[r²SCAN] TaRuRhGe [I-4m2]: real permittivity ε′ at 633 nm = 16, imaginary dielectric function ε2(633 nm) = 25